DFT results

Within r²SCAN, Sr2PdAu3Al4 (space group P-4m2) is found to have a transition temperature Tc calculated with μ* set to 0.10 of 0.98 K and a transition temperature Tc calculated with μ* set to 0.16 of 0.27 K. Within PBEsol + spin-orbit coupling, Zr3PtCu2Al3 (space group P-62m) is found to have a transition temperature Tc calculated with μ* set to 0.10 of 0.00 K and a transition temperature Tc calculated with μ* set to 0.16 of 0.00 K. Within r²SCAN, Ti2ZnGa3 (space group Cmmm) is found to have a transition temperature Tc calculated with μ* set to 0.10 of 0.00 K and a transition temperature Tc calculated with μ* set to 0.16 of 0.00 K. Within r²SCAN, Sc3AgGa5 (space group P-62m) is found to have a transition temperature Tc calculated with μ* set to 0.10 of 8.0 K and a transition temperature Tc calculated with μ* set to 0.16 of 4.8 K. Within PBEsol + spin-orbit coupling, Sc3As2Te (space group P63/mmc) is found to have a transition temperature Tc calculated with μ* set to 0.10 of 0.00 K and a transition temperature Tc calculated with μ* set to 0.16 of 0.00 K. Cu3AsSe4 (space group P-43m) was studied in r²SCAN, where its transition temperature Tc calculated with μ* set to 0.10 equals 0.10 K and its transition temperature Tc calculated with μ* set to 0.16 equals 0.00 K. Within r²SCAN, YPd2Ge2 (space group I4/mmm) is found to have a transition temperature Tc calculated with μ* set to 0.10 of 1.6 K and a transition temperature Tc calculated with μ* set to 0.16 of 0.51 K. Within PBEsol + spin-orbit coupling, Zr5GeSb3 (space group P63/mcm) is found to have a transition temperature Tc calculated with μ* set to 0.10 of 0.48 K and a transition temperature Tc calculated with μ* set to 0.16 of 0.00 K. Pt2CuIn (space group P4/mmm) was studied in PBEsol + spin-orbit coupling, where its transition temperature Tc calculated with μ* set to 0.10 equals 0.00 K and its transition temperature Tc calculated with μ* set to 0.16 equals 0.00 K. TiP-type HfP was studied in r²SCAN, where its transition temperature Tc calculated with μ* set to 0.10 equals 0.00 K and its transition temperature Tc calculated with μ* set to 0.16 equals 0.00 K. LaIn2Ge (space group P4mm) was studied in r²SCAN, where its transition temperature Tc calculated with μ* set to 0.10 equals 0.20 K and its transition temperature Tc calculated with μ* set to 0.16 equals 0.00 K. MoSi2-type Ti2Zn (space group I4/mmm) was studied in r²SCAN, where its transition temperature Tc calculated with μ* set to 0.10 equals 4.4 K and its transition temperature Tc calculated with μ* set to 0.16 equals 1.9 K. Within r²SCAN, Y3Mg3RhCuZn (space group P-6) is found to have a transition temperature Tc calculated with μ* set to 0.10 of 0.99 K and a transition temperature Tc calculated with μ* set to 0.16 of 0.22 K. Within r²SCAN, Y3AlN (space group Pm-3m) is found to have a transition temperature Tc calculated with μ* set to 0.10 of 0.00 K and a transition temperature Tc calculated with μ* set to 0.16 of 0.00 K. CsCl-type ScAl was studied in r²SCAN, where its transition temperature Tc calculated with μ* set to 0.10 equals 0.00 K and its transition temperature Tc calculated with μ* set to 0.16 equals 0.00 K. Within r²SCAN, Heusler YPd2In is found to have a transition temperature Tc calculated with μ* set to 0.10 of 1.9 K and a transition temperature Tc calculated with μ* set to 0.16 of 0.88 K. Within r²SCAN, V6SnSb (space group Pm-3) is found to have a transition temperature Tc calculated with μ* set to 0.10 of 15 K and a transition temperature Tc calculated with μ* set to 0.16 of 10 K. Within r²SCAN, Ti3AuC (space group Pm-3m) is found to have a transition temperature Tc calculated with μ* set to 0.10 of 0.00 K and a transition temperature Tc calculated with μ* set to 0.16 of 0.00 K. MoAl5 (space group P6322) was studied in r²SCAN, where its transition temperature Tc calculated with μ* set to 0.10 equals 0.00 K and its transition temperature Tc calculated with μ* set to 0.16 equals 0.00 K. Within r²SCAN, Hf3AlN (space group Cmcm) is found to have a transition temperature Tc calculated with μ* set to 0.10 of 0.69 K and a transition temperature Tc calculated with μ* set to 0.16 of 0.00 K. ThAu2 (space group P6/mmm) was studied in r²SCAN, where its transition temperature Tc calculated with μ* set to 0.10 equals 0.28 K and its transition temperature Tc calculated with μ* set to 0.16 equals 0.00 K. Zr6RuTe2 (space group P-62m) was studied in PBEsol + spin-orbit coupling, where its transition temperature Tc calculated with μ* set to 0.10 equals 2.8 K and its transition temperature Tc calculated with μ* set to 0.16 equals 1.1 K. Within r²SCAN, Pd3Te4 (space group Fd-3m) is found to have a transition temperature Tc calculated with μ* set to 0.10 of 0.77 K and a transition temperature Tc calculated with μ* set to 0.16 of 0.16 K. Ir2B3 (space group P63/mmc) was studied in PBEsol + spin-orbit coupling, where its transition temperature Tc calculated with μ* set to 0.10 equals 4.1 K and its transition temperature Tc calculated with μ* set to 0.16 equals 2.1 K. Within PBEsol + spin-orbit coupling, NbW6Mo (space group P4/mmm) is found to have a transition temperature Tc calculated with μ* set to 0.10 of 0.00 K and a transition temperature Tc calculated with μ* set to 0.16 of 0.00 K. ordered Hf0.2Zr0.8C (space group I4/mmm) was studied in r²SCAN, where its transition temperature Tc calculated with μ* set to 0.10 equals 0.00 K and its transition temperature Tc calculated with μ* set to 0.16 equals 0.00 K. Hf2Ni (space group I4/mcm) was studied in PBEsol + spin-orbit coupling, where its transition temperature Tc calculated with μ* set to 0.10 equals 0.69 K and its transition temperature Tc calculated with μ* set to 0.16 equals 0.13 K. Within r²SCAN, Nb2Sn (space group I4/mmm) is found to have a transition temperature Tc calculated with μ* set to 0.10 of 0.00 K and a transition temperature Tc calculated with μ* set to 0.16 of 0.00 K. Within r²SCAN, SrIrGa6 (space group P4/mmm) is found to have a transition temperature Tc calculated with μ* set to 0.10 of 1.8 K and a transition temperature Tc calculated with μ* set to 0.16 of 0.61 K. MgCu2-type SrPt2 was studied in r²SCAN, where its transition temperature Tc calculated with μ* set to 0.10 equals 1.9 K and its transition temperature Tc calculated with μ* set to 0.16 equals 0.67 K. YPtIn (space group P-62m) was studied in PBEsol + spin-orbit coupling, where its transition temperature Tc calculated with μ* set to 0.10 equals 1.7 K and its transition temperature Tc calculated with μ* set to 0.16 equals 0.53 K. Within PBEsol + spin-orbit coupling, delta-U2Ti is found to have a transition temperature Tc calculated with μ* set to 0.10 of 2.1 K and a transition temperature Tc calculated with μ* set to 0.16 of 0.82 K.